Simulation summary

Formula	Space group	Case	Theory	Remark	Result
tetragonal CaPtAl	P4/nmm	Sr_Ca defect, site fraction 1/8	HSE	doubtful: it includes the strain energy of another functional's geometry	substitutional energy 0.28 eV
tetragonal TiAgAl2	P4/mmm	-	LDA	-	N(E) within ~0.4 eV of EF 0.531 states/eV per atom
orthorhombic HgGeSe(110)	Pmn2_1	6.6 Å thin film	HSE12	-	E_vac − E_VBM 4.85 eV
Sc5Cu4Al	-	(101) film, about 13 Å thick ({510} on the underlying cubic axes), with Au for the outermost Cu	GAM	doubtful	work function φ 3.63 eV
MoCrC2	P-3m1	neutral C vacancy (site 1 of 2), 32-atom cell, from the pure elements	HSE	doubtful: it includes the strain energy of another functional's geometry	E_f 0.88 eV
orthorhombic V3W2Mo3(100)	Immm	4.6 Å thin film	vdW-DF3-opt2	-	N(E) within ~0.2 eV of EF 1.279 states/eV per atom
NaFeO6I	P312	(11-20) surface, 7.5 Å film	vdW-DF2	-	net magnetization 0.22 μB/atom
Cu2O3	Fdd2	(010) surface, 8.9 Å film	SevenNet-l3i5 (machine-learned potential)	-	E_surf 1.00 J m-2
tetragonal BaRh2B2	I4/mmm	Vac_Ba⁰ defect, relative to the pure elements, supercell of 25 atoms	GGA-PBEsol	-	E_f 2.97 eV
triclinic Hf2VS3Se3	P1	S_Hf⁰ defect (next to 4 S and 2 Se), periodic cell with 36 atoms	rVV10	-	mean radial shift ⟨Δr⟩ of the defect's first neighbours (negative if inward) 0.001 Å; largest host-atom relaxation distance 0.295 Å
rhombohedral PtCoO2	R-3m	Ca_Pt defect, Ca doping level: 14.3%	r²SCAN	-	cell length a 2.846 Å; c-axis length 17.97 Å; avg. dopant–NN distance (2 neighbors) 2.154 Å; ΔV_atom/V_atom 2.681 %
NbMo2Pt2Si6	Cm	-	OFR2	-	N(E) within ~0.4 eV of EF 0.496 states/eV per atom
double perovskite Ba2YSbO6	Fm-3m	Mo_Sb defect, site fraction 1/4	GGA-PBEsol	-	total spin moment per cell 1 Bohr magnetons; largest on-site spin moment 0.541 Bohr magnetons
tetragonal ordered TiPdAuIn0.5Al0.5	P-4m2	Au_In⁰ defect, relative to the pure elements, supercell of 32 atoms	MACE-MPA-0 (machine-learned potential)	-	E_f 0.17 eV
tetragonal TiIr2In(110)	P4/mmm	8.4 Å thin film	GGA-PBEsol	-	N(E) within ~0.2 eV of EF 0.643 states/eV per atom
Fr2HgF2Cl2	I4/mmm	(100) surface, 7.4 Å film	HSE	-	E_vac − E_VBM 6.14 eV